Simulation summary

Formula & Space group & Case & Functional & Theoretical E_g [eV] & measured \\
\hline
lutetium oxyfluoride (LuOF) & No. 166 & - & PBEsol & 5.00 & - \\
zinc-blende cadmium telluride & - & (110) surface, 4.7 Å film & HSE06@PBE & 2.61 & bulk CdTe (F-43m): band gap = 1.56 eV (bulk) \\
D019 AlMg3 & - & - & LDA & 0.00 & - \\
LiSbTe2 & No. 166 & - & GLLB-SC & 1.28 & - \\